First-principles data

According to transition-state theory on rev-vdW-DF2//r2SCAN+rVV10 (no better than guessing on published processes), the initial uptake of bis(ethylbenzene)molybdenum with no inhibitor on bare Ru(0001) versus amorphous SiO2 with 4.1 OH per nm² (precursor at 10 Pa) (remark: this method missed its lab check on sticking probabilities; first steps on ideal surfaces, not a film's selectivity; one patch of a glass that a learned potential made; the limits are for a further step that takes 1 s or no time; the slab has a lower form; this approach missed its lab check on selectivity; uptake on Ru(0001) may be too high; uptake on SiO2 is rough) has a lower bound on the orders of magnitude by which uptake is faster on Ru(0001) than on SiO₂ at 150 °C of 6.5, a lower bound on the orders of magnitude by which uptake is faster on Ru(0001) than on SiO₂ at 250 °C of 6.4, a lower bound on the orders of magnitude by which uptake is faster on Ru(0001) than on SiO₂ at 350 °C of 6.3, an upper bound of log_10(r_Ru(0001)/r_SiO₂), r = uptake rate, at 150 °C of 8.9, an upper bound of log_10(r_Ru(0001)/r_SiO₂), r = uptake rate, at 250 °C of 10.9 and an upper bound of log_10(r_Ru(0001)/r_SiO₂), r = uptake rate, at 350 °C of 12.3.